Calculated properties

r²SCAN on r²SCAN+rVV10 geometries gives a surface Hf atom (bonded to 4 O, 2 F and H; 1.1 Å below the adsorbate-free surface's top heavy atom) beside intact adsorbed GeH4 on fluorinated monoclinic HfO2(001), with 7.6 bridging F per nm² (coverage 0.95 per nm²) (remark: one of several forms of this termination; the surface is metastable, as it has a lower form) a Bader charge of Hf (ground state) of 2.63 e and a Bader charge of Hf (with the core hole, counting its charge) of 2.79 e.